DFT results

* magnesium gallate (MgGa2O4) (Cm): r2SCAN V/N 10 Å³/atom
* Y2Co3Al9 (C2/c): r2SCAN E_form -0.5 eV per atom